Calculated properties

Task: estimate the rMS-RPBEl result for cubic Hf3N4 (I-43d) (-3% (110) biaxial strain).
Answer: elastic strain energy 29.97 meV per atom and mean biaxial stress (tension positive) -15.12 GPa